tin(II) fluoride in C2/m by r2SCAN+rVV10 -> enthalpy of formation -2.4 eV/atom [measured: SnF2 (monoclinic, C2/c): formation enthalpy -649 kJ/mol]
Li5CoN2Br in P4/mmm by r2SCAN shifted to the HSE06 gap -> no(589 nm) 2.03, refractive index along the c axis at 589 nm 2.29
CaEu2NbO6 in P21/c by r²SCAN -> occupation n_5d per Eu atom 1.0, EF-referenced center of mass of the occupied Eu 5d partial DOS -4.37 eV, occupation n_4f per Eu atom 6.4, EF-referenced center of mass of the occupied Eu 4f partial DOS -0.69 eV, occupation n_4d per Nb atom 2.5, EF-referenced center of mass of the occupied Nb 4d partial DOS -5.49 eV
nickel monoaluminide in C2/m by r²SCAN -> 400–700 nm absorption cross section per volume of a sphere in water in the small-particle limit 16 μm²/μm³, 700–1350 nm absorption cross section per volume of a sphere in water in the small-particle limit 7.2 μm²/μm³
Sr2Au3Zn6 in P-62m by r²SCAN -> occupation n_5d per Au atom 9.8, EF-referenced center of mass of the occupied Au 5d partial DOS -4.95 eV, occupation n_3d per Zn atom 10, EF-referenced center of mass of the occupied Zn 3d partial DOS -7.51 eV
Cs2RbNp3O12 in R-3m by r²SCAN -> occupation n_5f per Np atom 3.5, centroid of the occupied Np 5f PDOS (E_VBM = 0) -2.20 eV, occupation n_2p per O atom 4.4, centroid of the occupied O 2p PDOS (E_VBM = 0) -2.34 eV
C1b MnNiSb by r²SCAN -> average Bader volume of Mn 12.8 Å3, average Bader volume of Ni 14.4 Å3, average Bader volume of Sb 23.9 Å3
Cu5Cr2O2(PO4)4 in C2 by r2SCAN+U -> enthalpy of formation -1.9 eV/atom
copper(III) fluoride in P6_322 by r²SCAN -> average Bader volume of Cu 7.0 Å3, average Bader volume of F 11.6 Å3
Sr2AgAu6Zn in C2/m by r²SCAN -> enthalpy of formation -0.5 eV/atom
YMg7Ag5 in Imm2 by r²SCAN -> mean Bader charge on yttrium atoms 1.48 e, mean Bader charge on magnesium atoms 1.24 e, mean Bader charge on silver atoms -2.01 e
vanadium dioxide in Cc by r2SCAN+U -> b-axis hole mass mh,b 3.0 m_0, hole effective mass at 17° from the a axis 4.5 m_0, hole effective mass at 17° from the normal to the ab plane 17 m_0
K2PdO3 in P6_3/mcm by r²SCAN -> closest Pd–O contact distance 2.05 Å, closest K–O contact distance 2.69 Å
LaZnAl3 in I-4m2 by r²SCAN -> reflectance at 450 nm 62 %, reflectance at 550 nm 59 %, reflectance at 633 nm 58 %, reflectance at 650 nm 58 %
TiNb2Zn in P4/mmm by r²SCAN -> mean Bader charge on titanium atoms 1.06 e, mean Bader charge on niobium atoms -0.05 e, mean Bader charge on zinc atoms -0.97 e
KBiVCl6 in P-31c by r2SCAN+U+rVV10 -> magnetization M 0.3 μB/atom